Within r2SCAN, In at the Σ5 (210)[001] symmetric tilt grain boundary in fcc Ir (one solute atom per 0.83 nm²) (remark: not checked against measurements; the fracture surfaces are metastable) is found to have a ΔE_seg,FS from substitutional bulk Ir, minimum-energy site on either fracture surface, negative if bound of -2.80 eV.